Formula & Space group & Method & Calculated minimum direct band gap [eV] & Calculated band gap with SOC [eV] \\
\hline
RbGa3Br8 (rubidium gallium bromide) & C2/m & HSE06 & 4.10 & 4.04 \\